Computed values

Si dangling bond (backed by three C) with added Br near the interface of nitrided SiO2 on the polar faces of 4H-SiC, d = 0.7 Å into 4H-SiC, interface 1, 4H-SiC (0001) (Si face)/nitrided SiO2 / r²SCAN (remark: one site in one model; shallow levels aren't counted; a lower structure may be missing; its depth differs with its charge) / energetically favoured defect charge q throughout the energy gap of 4H-SiC: 0.00 e